Computed values

With harmonic transition-state theory on r2SCAN+rVV10//rev-vdW-DF2, we obtain for the bond scission of adsorbed HCOO that gives CO2* and H* on ruthenium (10-11) (remark: the same calculation in rev-vdW-DF2 missed its lab check on barriers) a log10 kf(200 °C) in s⁻¹ of 8.9, a log10 kf(300 °C) in s⁻¹ of 9.5, a log10 kf(400 °C) in s⁻¹ of 10.0 and a log10 of the reverse rate constant in s⁻¹ at 300 °C, per site at unit coverages of 6.6.

Calculations on dissociative electron ionisation of an isolated SOF2 molecule giving neutral SOF, F⁺ and 2 outgoing electrons with B2GP-PLYP-D3(BJ)//ωB97X-D3(BJ) (remark: not checked against measurements) yield a thermodynamic threshold (T = 0 K) of 21.25 eV.

With rev-vdW-DF2//r2SCAN+rVV10, we obtain for the reaction Zn(acnac)* + F* → Zn vacancy + ZnF(acnac)(g) (acnac = 4-iminopent-2-en-2-olate) at a top Zn atom (originally bonded to 4 F and 1 O) on (10-10) surface of fluorinated wurtzite-type ZnO, 11.9 F atoms/nm² (cell area 1.34 nm²) (remark: not checked against measurements; the surface is metastable, as it has a lower form) an etch product desorption energy of 2.13 eV.

Calculations on SiH2I adsorbed on Mo(110) with RPBE//rev-vdW-DF2 (remark: the same calculation in rev-vdW-DF2 missed its lab check; some starts fell apart, so it may be short-lived) yield a ΔEf (vs. SiH4(g), HI(g), H2(g)) of -2.31 eV.

Calculations on the reaction Si2H6(g) → SiH3* + SiH3* (dissociative adsorption) at the two atoms of one dimer (bare Si and bare Si) on otherwise H-covered Si(001)-2×1, with one P atom in the nearest like top site that isn't bonded to the site (no H on P, 2.36 nm² cell) with rev-vdW-DF2//r2SCAN+rVV10 (remark: not checked against measurements) yield an adsorption energy prior to reaction, negative for binding of -0.45 eV and an energy of the product relative to the separated reactants of -2.52 eV.

Calculations on the gas-phase dissociative electron attachment e⁻ + HfCp2(NH2) → HfCp(NH2)⁻ + Cp with r2SCAN-D4//ωB97X-D3(BJ) (remark: not checked against measurements) yield a thermodynamic threshold (T = 0 K) of 4.31 eV.

Calculations on H bound to a monovacancy in W (Pm-3n) (the lowest of the inequivalent W sites, H next to 4 W, including the vacancy's formation, H taken from H2 gas) with PBEsol on rescaled r2SCAN geometries (remark: not checked against measurements) yield a solution energy E_sol excluding zero-point energy of 3.25 eV and a ΔE_sol (with r2SCAN ZPE correction) of 3.26 eV.

With r2SCAN-D4/SMD//B3LYP-D4, we obtain for the Si–N bond-breaking reaction between OH⁻ and SiF2-NH in the Si3N4 model ring SiF2NH(SiH2NH)2 under aqueous conditions (3 extra explicit H2O, [etchant] = 1 M, associative pathway) (remark: this method missed its lab check; ωB97M-V's Si-N barriers are far below those from measured etch rates) an activation free energy at 25 °C (largest rise from the reactants or any earlier minimum) of 49.4 kJ/mol and a log10(k_Eyring/s⁻¹) per bond at 25 °C with 1 mol/L etchant of 4.1.

Calculations on the aqueous cleavage of the Ti-N bond of Ti(NH2)3-NHTi(NH2)3 (a cluster model of a nitrogen-rich nitride of Ti) by water (3 further explicit waters, in pure water, hydrolysis) with LC-ωPBE-D3(BJ)/SMD//B3LYP-D4 (remark: this method missed its lab check; the change with temperature is unreliable; the metal has fewer neighbors than in many solids, so may react far more easily than its film; the metal may hold too few waters; ωB97M-V's barriers on metals are below measured ones; forms with a further bridge, which can be much lower, were left out) yield a log10 of the Eyring rate constant per bond (s⁻¹) in pure water at 80 °C of 8.1 and a log10 of the Eyring rate constant per bond (s⁻¹) in pure water at 160 °C of 9.0.

With r²SCAN, we obtain for an In atom (bonded to 6 O; 2.66 Å from the defect) at an O vacancy holding two H (charge +2; as one H on metal and a hydroxyl; the missing O was bonded to 2 In, 1 Ga and 1 Zn; nearest metals Zn at 2.0 Å, Ga at 2.1 Å, In at 2.5 Å, In at 2.9 Å and Ga at 3.2 Å) in amorphous indium gallium zinc oxide with an atomic ratio of In:Ga:Zn = 1:2:1 (remark: such values missed their lab check, which had only other elements; a learned potential made the glass) a QCC C_Q for In-115 of 164 MHz and a quadrupolar asymmetry of 0.36.

Calculations on wurtzite ZnO with Mg on 66.7% of the cation sites ((0001) film at +2% biaxial strain, one quasi-random Mg32Zn16O48 cell) with PBEsol (remark: the same calculation in r2SCAN+rVV10 missed its lab check) yield an in-plane optical dielectric constant (perpendicular to c) of 3.50 and an electronic contribution-only relative permittivity ε∞,33, 3 ∥ c of 3.61.

Calculations on GaCu2Ca2 (Immm) (structure optimized with r2SCAN, axes chosen so that c > b > a) with HSE06 yield a specific Sharvin conductance, (001) plane of 0.207 ×10¹⁵ S/m², a specific Sharvin conductance, (100) plane of 0.549 ×10¹⁵ S/m², a specific Sharvin conductance, (010) plane of 0.433 ×10¹⁵ S/m², a specific Sharvin conductance, (110) plane of 0.559 ×10¹⁵ S/m², a specific Sharvin conductance, (101) plane of 0.527 ×10¹⁵ S/m² and a specific Sharvin conductance, (011) plane of 0.388 ×10¹⁵ S/m².

Calculations on wurtzite AlN co-doped with Mg (8.33% of cation sites) and Ti (8.33% of cation sites) (single-domain (0001) epitaxial film, +3% biaxial strain, alloy modeled by one Al40Mg4Ti4N48 SQS) with LDA (remark: not checked against measurements) yield an e33 piezoelectric coefficient of 3.00 C/m2, an e31 piezoelectric coefficient of -0.55 C/m2, an e15 piezoelectric coefficient of -0.12 C/m2 and a thin-film piezoelectric stress constant e31,f (clamped) of -2.40 C/m2.

With B3LYP-D4/C-PCM, we obtain for the third transition state in the aqueous cleavage of the Si-Si bond of SiF3-Si(SiH3)3 (a cluster model of silicon) by water (3 further explicit waters, in pure water, associative path; at this point: 3 H transfers) a d(Si–Si) for the bond to the leaving group of 3.931 angstrom and an imaginary frequency (absolute value) of 244 1/cm.

With RPBE ΔSCF on r2SCAN+rVV10 geometries, we obtain for an O atom (in Cl2MoO; bonded to Mo, and to 2 Co of the surface) of reacted MoOCl4 (split into Cl2MoO (on Co) and 2 × Cl (on Co)) on clean Co(0001) (surface coverage 1.19 nm⁻²) (remark: not checked against measurements; other products may be lower) an O 1s binding energy shift relative to O bonded to Mo in gas-phase MoOCl4 (work function of the adsorbate-free surface added) of -3.45 eV.

With ωB97M-V/SMD//B3LYP-D4, we obtain for the oxidation of the Si–Si bond in the silicon cluster model SiF3-SiH3 by HO2⁻ in aqueous solution (explicit solvation by 3 extra waters, 1 molar etchant, oxidation in more than one elementary step) (remark: this method missed its lab check; no saddle was found, so a constrained structure stands in for it) a TS1 electronic energy relative to the free reactants (Si-O bond forms) of -22.7 kJ/mol.

With PBE0-D3(BJ) on r2SCAN+rVV10 geometries, we obtain for the reaction Na-O + H2O → Na-OH + H-O of one molecule with one Na-O bond in Na2Si2O5 glass (at one 2.2 Å bond picked for a low transition state and for a low product, with the attacked Na bonded to 3 O, and the leaving O to 1 Si and 2 Na at angles of 87° and 145° to the bond) (remark: barely checked against measurements; a learned potential made the glass; other bonds change too; probably about 0.2 eV too low, to judge by coupled cluster on molecules; the search is unsure in glasses with a metal; the product is barely a minimum) an ETS (vs. free gas + empty glass) of -0.95 eV and a barrier to reaction from the molecule's energetically most favourable state beside the bond of 0.28 eV.

Calculations on the reaction in water in which HO2⁻ oxidizes the Si-H bond of Si(GeH3)2(OH)-H (a molecular model of SiGe) (explicit solvation by 3 extra waters, 1 molar etchant, oxidation in more than one elementary step) with ωB97M-V/SMD//B3LYP-D4 (remark: this method missed its lab check) yield a ΔE_elec of the reactant complex vs. separated reactants of -69.4 kJ/mol, a TS1 electronic energy relative to the free reactants (Si-O bond forms) of -46.4 kJ/mol, an Eel(adduct intermediate) − Eel(separated reactants) of -66.6 kJ/mol and an electronic energy ΔE of the product complex referenced to the free reactants of -510.8 kJ/mol.

With HSE06, we obtain for N_O in amorphous In-Ga-Zn-O (In:Ga:Zn = 5:1:3) (O site with Zn–O = 2.06 Å and In–O = 2.09, 2.12, 2.46 Å before defect formation) (remark: a learned potential made the glass; not checked against measurements, and a related check on crystals missed; one site in one model) a (+/−) CTL above the VBM of 1.50 eV.

Calculations on the gas-phase reaction SeHCl → SeH + Cl with a collision-limit estimate on CCSD(T)//PBE0-D3(BJ) (remark: not checked against measurements) yield an upper limit of log10 k∞ (k∞ in s⁻¹) at 200 °C of -10.9, an upper limit of log10 k∞ (k∞ in s⁻¹) at 300 °C of -6.3 and an upper limit of log10 k∞ (k∞ in s⁻¹) at 400 °C of -3.1.

Calculations on a layer of C(ads) on N-terminated ε-TaN(10-11) (A = 1.12 nm²) with rev-vdW-DF2 yield a work function at a coverage of 0.9 per nm² of 4.60 eV, a mean net charge per adsorbate from Bader analysis, coverage 0.9 per nm² of -1.37 e, a work function at a coverage of 3.6 per nm² of 5.54 eV and a mean net charge per adsorbate from Bader analysis, coverage 3.6 per nm² of -1.33 e.

Calculations on an O atom (bonded to 4 Hf at 2.17 to 2.27 Å; 2.0 Å into the amorphous HfO2 from the interface) in a stack of a-HfO2/a-SiO2 stack with HSE06 ΔSCF (remark: atoms' shifts narrowly missed their lab check; one small model of the interface) yield an O 1s core-level shift with respect to the mean binding energy in the a-HfO2 interior of 0.67 eV.

With PBEsol on HSE06 geometries, we obtain for interstitial H (charge -1; at the interface; nearest its centre are H at 0.0 Å, Si at 1.5 Å and O at 2.7 Å) in a stack of SiO2 on the (110) surface of Si0.75Ge0.25 constrained in plane to the silicon lattice (remark: atoms' shifts narrowly missed their lab check; one small model of the interface) a change in Si 2p binding energy on introducing the defect (initial-state model, single atom, higher in value of 2 kinds of site 3.1 Å from the defect centre) of 0.21 eV, an initial-state Si 2p binding energy shift due to the defect, for a single atom 3.2 Å from the defect centre of -0.41 eV, an initial-state O 1s binding energy shift due to the defect, for a single atom 3.3 Å from the defect centre of -0.16 eV, a defect-induced initial-state Si 2p binding-energy shift for one atom 3.4 Å from the defect center (lower-valued of 2 site types at that distance) of -0.34 eV, a change in Si 2p binding energy on introducing the defect (initial-state model, single atom, higher in value of 2 kinds of site 3.4 Å from the defect centre) of -0.26 eV and an initial-state O 1s binding energy shift due to the defect, for a single atom 3.4 Å from the defect centre of -0.26 eV.

With RPBE//r2SCAN+rVV10, we obtain for a neutral C atom on N's site in clean GaN(0001) with a 2×2 Ga-adatom reconstruction (surface supercell of 1.05 nm²) (remark: r2SCAN+rVV10 missed its lab check; the polar slab has an unscreened field) a ΔE_seg from layer 6 to layer 2, negative when the atom prefers layer 2 of -0.64 eV and a segregation energy from layer 6 to layer 4, negative if favorable of -0.29 eV.